DFT results

Formula, Space group, Case, Method, Remark, Strain energy [meV/atom]
Fe₂Mn₃Pt, P3̄m1, -1.2% biaxial strain in the (0001) plane, PBEsol, doubtful, 5.515